First-principles data

| crystal | system | method | remark | reaction energy with each species adsorbed separately [eV] |
|---|---|---|---|---|
| reaction CO* → C* + O* on Mo/Si-terminated tetragonal MoSi2(110) | - | optB88-vdW//rev-vdW-DF2 | not checked against measurements | -0.36 |
| reaction CH3C(CH2)CH2* + O* → tmm* + OH* on Mo(111) | tmm: trimethylenemethane | r2SCAN+rVV10//rev-vdW-DF2 | not checked against measurements | 0.14 |